compound; space group; case; theory; remark; result
gas-phase reaction Ga(OEt)3 + H2S → Ga(OEt)2(SH) + EtOH; -; -; r2SCAN-D4//PBE0-D3(BJ); "not checked against measurements; the saddle lies below the separated products; the reactants first form a complex; the barrier from the reactants' complex may be much higher"; enthalpy of activation at 298 K (one step, relative to separated reactants) -36.1 kJ/mol
bare TiN(100); -; "MoOCl4 adsorbed on a full inhibitor layer of acetylacetone (enol) (bound by Hacac → C5H7O2* + ½ H2; 3.4 per nm²), less one molecule per cell,, 1.78 nm² cell, gas at 10 Pa"; transition-state theory on optB88-vdW//r2SCAN+rVV10; "not checked against measurements; its electronic state is in doubt; with estimated vibrations"; log10 θ_mol,eq (fractional, non-reactive) at 400 °C 0.0
cubic GaP; -; chlorine incorporated on the phosphorus sublattice, defect charge +2, concentration 1e20 cm⁻³, carrier-phonon scattering not included; PBEsol (partly with r2SCAN force constants) + T-matrix and Boltzmann transport; "the same calculation in r2SCAN missed its lab check on dopants that give free carriers; the defect's scattering is probably a little low"; κ_lat at room temperature with the defect modeled as a pure force-constant perturbation 35.6 W/mK
the gas-phase dissociation Nb(NMe2)5⁺ → Nb(NMe2)4 + NMe2⁺; -; -; ωB97M-V//ωB97X-D3(BJ); "not checked against measurements; a ground state's spin is unsure; the ion is taken intact, though it has a lower isomer"; energy of dissociation at 0 K 4.73 eV
ferroelectric orthorhombic HfO₂; -; interstitial chromium diffusion, path: the lowest for long-range travel along one line, charge +3; DFT-r2SCAN; "the supercell may bias an open shell's anisotropy; not checked against measurements"; "activation energy for migration under hydrostatic strain, volume change -1.5% 3.259 eV; activation energy for migration under hydrostatic strain, volume change +1.5% 3.431 eV; diffusion barrier at -2% equibiaxial strain in the (001) plane 3.157 eV; diffusion barrier at +2% equibiaxial strain in the (001) plane 3.570 eV; E_m under [100] uniaxial stress at -1% strain 3.269 eV; E_m under [100] uniaxial stress at +1% strain 3.431 eV"
Mo(110) with 3.6×10¹⁴ Cl/cm² on its terrace; -; etch step *MoCl2 + *Cl → MoCl3(g) (the Mo is an adatom, and takes Cl from the terrace), in-plane supercell area: 1.12 nm2; RPBE//r2SCAN+rVV10; "not checked against measurements; a higher saddle may lie on the way; other bonds change too; the open-shell product is less sure"; largest cumulative energy rise from any state to a later one on the reaction and desorption pathway 4.11 eV
gas-phase reaction Ba(OtBu)2 → Ba(OH)(OtBu) + Me2C=CH2; -; -; ωB97M-V//PBE0-D3(BJ) in PySCF; not checked against measurements; single-step enthalpy barrier at 298 K 252.8 kJ/mol
pre-reactive complex of the abstraction MoO₂F₂ + SiH₃ → MoO₂F + SiH₃F in the gas phase; -; multiplicity = 2; r2SCAN-D4//ωB97X-D3(BJ); not checked against measurements; ΔH_298 with respect to the isolated reactants -19.3 kJ/mol
IrO₂* → IrO* + O* on Ir(211); -; -; harmonic transition-state theory on optB88-vdW//rev-vdW-DF2; the same calculation in rev-vdW-DF2 missed its lab check on barriers; "log10 of the forward rate constant in s⁻¹ at 200 °C 9.5; log10 of the forward rate constant in s⁻¹ at 300 °C 10.2; log10 of the forward rate constant in s⁻¹ at 400 °C 10.6; log10 of the reverse rate coefficient in s⁻¹ per surface site at 300 °C, for unit coverages of the reacting species 1.7"
gas-phase dissociative electron attachment e⁻ + InMe2(OtBu) → InMe2⁻ + OtBu; -; -; ωB97M-V//ωB97X-D3(BJ); not checked against measurements; reaction threshold energy from thermochemistry at 0 K 2.25 eV
2×1-reconstructed (100) face of silicon with one hydrogen atom chemisorbed on every dimer atom; -; "band of the skeletal bend at CH bonded to two C and Hf (mixed with the skeletal bend at Hf bonded to five C, two N and Si; bend of CH bonded to two C and Hf; 2 modes per cell) at the reacting site after the step Si-H* + HfCp(NMe2)3 → Si-Hf(C5H5)(NMe2)2* + HNMe2, slab model with a cell area of 1.2 nm²"; r2SCAN+rVV10; the product may have lower forms; harmonic vibrational frequency (intensity-weighted average) 859 cm^-1
amorphous Si3N4 with 4.3 NH2 and 4.3 NH per nm²; -; reaction N-H* + BCl3 → N-BCl2* + HCl, 1.16 nm² cell; optB88-vdW//r2SCAN+rVV10; "r2SCAN+rVV10 missed its lab check on barriers; its edge-sharing tetrahedra may be unusually reactive; one patch of a glass that a learned potential made; the slab has a lower form"; E_TS − E(separated reactants) -1.25 eV
the reaction CH2N* → HCN* + H* on Al/Co-terminated CoAl(110); -; -; rev-vdW-DF2; not checked against measurements; ΔE_r (each adsorbed species calculated separately) -0.34 eV
ZnInGaO₄ (zinc indium gallium oxide); R3m; hafnium incorporated on the zinc sublattice, ordered structure, +2 charge state, defect concentration 1×10²⁰ cm⁻³, electron-phonon scattering neglected; PBEsol (partly with r2SCAN force constants) + T-matrix and Boltzmann transport; "the same calculation in r2SCAN missed its lab check on dopants that give free carriers; the defect's scattering is probably a little low; the real, disordered material conducts heat much less well"; "lattice thermal conductivity perpendicular to the c axis at room temperature 19.7 W/mK; κ_L ∥ c at room temperature 15.7 W/mK"
[Cu(C₂H₂N₃)(H₂O)] dissolved in water; -; "linear, singlet, ligand bound by 1 ring N; ligand, in any protonation state: 1,2,3-triazole"; ωB97M-V/SMD//B3LYP-D4 with no outer waters; -; "Cu–N(ring) Wiberg bond index 0.33; Wiberg bond index between copper and the aqua ligand 0.19"
rutile TiO2 with 2 Al for Ti and 2 Cl for O in 8 formula units; -; lowest arrangement found, stress-free, space group Cm, the ideal rutile cell's axes a ≤ b; r2SCAN+rVV10; not checked against measurements; "cell parameter a 4.807 angstrom; b lattice parameter 4.807 angstrom; lattice parameter c 2.958 angstrom; formula unit volume V_fu 33.82 Å3; max(abs(α − 90°), abs(β − 90°), abs(γ − 90°)) 8.3 °"
Cu₂O(100) model of the Cu native oxide, with 5.6 bridging OH sites per nm²; -; "reaction [C6H6N]* + Hf(NMe2)4 → NMe2* + [C6H6N]Hf(NMe2)3 (Hf(NMe2)4 = tetrakis(dimethylamido)hafnium) at a full inhibitor layer of aniline (bound by aniline + OH* → C6H6N* + H2O; 4.2 per nm²), 1.43 nm² supercell, gas pressure 10 Pa"; transition-state theory on r2SCAN+rVV10; "not checked against measurements; a surface atom is drawn up, over an unknown barrier; an inhibitor lifts off the surface, over an unknown barrier; from a constrained structure, not a true saddle; the final products' energy is unknown; with estimated vibrations"; "log10(net TOF / s⁻¹) at 150 °C, without competing reactions -43.2; log10(net TOF / s⁻¹) at 250 °C, without competing reactions -36.0; log10(net TOF / s⁻¹) at 350 °C, without competing reactions -31.0"
NiAl(110) (clean surface); -; "surface Ni atom (bonded to 6 Al and 4 Ni, and to Cl of the adsorbate; 0.1 Å below the adsorbate-free surface's top heavy atom) beside reacted SiMe2Cl2 (split into C2H6ClSi (on Al and Ni) and Cl (on Al and Ni)), adsorbed at a surface density of 1.08 × 10¹⁴ per cm²"; r2SCAN+rVV10; other products may be lower; "shortest Ni-Al bond distance 2.41 angstrom; d_max(Ni–Al) 2.54 angstrom; Ni-Ni bond length (min) 2.77 angstrom; largest bond length d(Ni–Ni) 2.93 angstrom; d(Ni–Cl_ads) 2.38 angstrom"
freestanding Hf₀.₅Zr₀.₅O₂ membrane with (010) faces and 6 cation layers, derived from the monoclinic P21/c polymorph; -; 2 NH₃ adsorbed on each side of the slab per 27 Å² cell, alternating Hf and Zr cation planes; r2SCAN+rVV10; "not checked against measurements; sensitive to the arrangement of H"; "cation Bader charge averaged over cation layer 1 (layer 1 at the face with the higher vacuum level) 2.62 e; cation Bader charge averaged over cation layer 2 (layer 1 at the face with the higher vacuum level) 2.66 e; cation Bader charge averaged over cation layer 3 (layer 1 at the face with the higher vacuum level) 2.66 e; cation Bader charge averaged over cation layer 4 (layer 1 at the face with the higher vacuum level) 2.66 e; cation Bader charge averaged over cation layer 5 (layer 1 at the face with the higher vacuum level) 2.66 e; cation Bader charge averaged over cation layer 6 (layer 1 at the face with the higher vacuum level) 2.62 e"
single Cu adatom at a B-type step on Cu(111) with Al in every other edge site; -; -; transition-state theory on PBEsol with r2SCAN+rVV10's prefactor; "the same calculation in r2SCAN+rVV10 missed its lab check on barriers; the added element's arrangement is assumed; the prefactor is assumed, and may be tenfold off"; "per-path rate constant for interlayer exchange down the step at 25 °C 4.2e+10 s⁻¹; per-path rate constant for interlayer exchange down the step at 100 °C 9.1e+10 s⁻¹"
Li substituting for Zn at the 180° domain wall on (112̄0) in wurtzite ZnO; -; armchair IDB, q = -1, 1 defect per 116 Å² of wall, rigid planar wall motion; r2SCAN+rVV10; "not checked against measurements; uncorrected for its images' field, which can attract the wall"; "ΔE‡ of the domain-wall step through the defect, easier direction 0.945 eV; E_b (wall step through the defect, harder direction) 0.945 eV; overall barrier to wall passage through the defect, lower-barrier direction 0.999 eV; overall energy barrier for the domain wall to pass the defect, harder direction 0.999 eV"
freestanding (100)-oriented antipolar Pbca ZrO₂ thin film with a thickness of 6 cation layers; -; lattice allowed to relax in the film plane, areas evaluated as cut, nothing adsorbed, axes of the 10.1 × 5.3 × 5.1 Å cell; one-shot HSE06 on r2SCAN+rVV10 orbitals and geometries; "this method missed its lab check; the k-mesh can miss a band edge"; E_vac − E_VBM(bulk) averaged over both surfaces 8.62 eV
free-standing (100) film of 6 cation layers cut from body-centred tetragonal (P42/mnm) GaN; -; Miller indices referred to a 5.5 × 5.5 × 3.2 Å cell, 2×1 surface cell, 2 HF adsorbed per 35 Å² cell on each surface; r2SCAN+rVV10; not checked against measurements; "eff. coordination no., cation layer 1 from the surface, avg. of both faces 3.9; eff. coordination no., cation layer 2 from the surface, avg. of both faces 4.0; eff. coordination no., cation layer 3 from the surface, avg. of both faces 4.0"
cluster of 3 Mo atoms on W(110); -; most stable configuration found, no reaction with the surface; RPBE; the same calculation in r2SCAN+rVV10 missed its lab check; "energy released per atom when isolated adatoms aggregate into the cluster (positive if exothermic) 0.13 eV; E_(N−1) + E_1 − E_N (adsorbed clusters and isolated adatom) 0.25 eV; formation energy per metal atom (reference: bulk metal) 0.47 eV; E_b/n relative to isolated gas-phase atoms (positive = bound) 5.18 eV"